compound & symmetry & case & method & Fröhlich scattering fraction for holes in the impurity-free crystal at 300 K [%] & polar optical phonon scattering rate of holes in the pure crystal at 300 K [per ps] & hole deformation potential [eV] & clamped-ion permittivity ε∞ used for AMSET transport calculations & static relative permittivity supplied to AMSET & effective polar-mode energy Epo [meV] \\
\hline
BeGeN2 & P21 & temperature: 300, carriers: holes, doping: 18 & DFT (r2SCAN) & 78 & 7.7 & 2.7 & 4.9 & 9.2 & 101 \\